{"compound": "ScTcGe", "space_group": "P-62m", "system": "spin-orbit: if heavy", "method": "r2SCAN", "minimum over directions of the phonon-limited resistivity ρ at room temperature (r2SCAN, with SOC correction if any) [μΩ·cm]": 134.25, "ρ_max/ρ_min over directions (r2SCAN, SOC-corrected where applicable)": 1.35, "r2SCAN Ziman electron-phonon resistivity at 77 K, SOC-corrected where applicable [μΩ·cm]": 20.64, "phonon-limited TCR at room temperature (r2SCAN, including any SOC correction) [% per K]": 0.369, "Drude momentum relaxation time of electrons at room temperature in r2SCAN, with any spin-orbit coupling correction included [fs]": 8.0, "r2SCAN plasma frequency [eV]": 2.04}
{"compound": "Sc5CN4", "space_group": "I4/m", "method": "r2SCAN", "minimum over directions of the phonon-limited resistivity ρ at room temperature (r2SCAN, with SOC correction if any) [μΩ·cm]": 10.01}
{"compound": "Nb3BeC", "space_group": "Cmcm", "method": "r2SCAN", "minimum over directions of the phonon-limited resistivity ρ at room temperature (r2SCAN, with SOC correction if any) [μΩ·cm]": 15.63}
{"compound": "α-zirconium", "space_group": "P6_3/mmc, no. 194", "method": "r2SCAN", "minimum over directions of the phonon-limited resistivity ρ at room temperature (r2SCAN, with SOC correction if any) [μΩ·cm]": 37.97}